DFT results

| crystal | symmetry | method | result |
|---|---|---|---|
| orthorhombic AlRu3Y3 | Cmcm | r2SCAN | mean Bader effective charge QB of Y 1.57 e; mean Bader effective charge QB of Ru -1.94 e; mean Bader effective charge QB of Al 1.11 e |
| Cs2TaAt6 | I4/mmm | r²SCAN+rVV10 | mean Bader effective charge QB of Cs 0.82 e; mean Bader effective charge QB of Ta 1.54 e; mean Bader effective charge QB of At -0.53 e |
| tetragonal AlGa8 | I4/mmm | r2SCAN | mean Bader effective charge QB of Ga -0.07 e; mean Bader effective charge QB of Al 0.52 e |
| orthorhombic Cu3PS4 | Pmn2_1 | r2SCAN | mean Bader effective charge QB of Cu 0.56 e; mean Bader effective charge QB of P 1.23 e; mean Bader effective charge QB of S -0.73 e |
| hexagonal Sn3Gd5 | P6_3/mcm | r2SCAN | mean Bader effective charge QB of Gd 1.25 e; mean Bader effective charge QB of Sn -2.08 e |
| tetragonal Ti2GeH | I4/mcm | r2SCAN | mean Bader effective charge QB of Ti 1.21 e; mean Bader effective charge QB of Ge -1.60 e; mean Bader effective charge QB of H -0.82 e |
| Tl2Cr2GeTe6 | C2/m | r²SCAN+rVV10 | mean Bader effective charge QB of Tl 0.46 e; mean Bader effective charge QB of Cr 1.00 e; mean Bader effective charge QB of Ge 0.47 e; mean Bader effective charge QB of Te -0.56 e |
| monoclinic TlCuSO5H | P2_1/m | r²SCAN+U+rVV10 | mean Bader effective charge QB of Tl 0.84 e; mean Bader effective charge QB of Cu 1.31 e; mean Bader effective charge QB of H 0.62 e; mean Bader effective charge QB of S 4.03 e; mean Bader effective charge QB of O -1.36 e |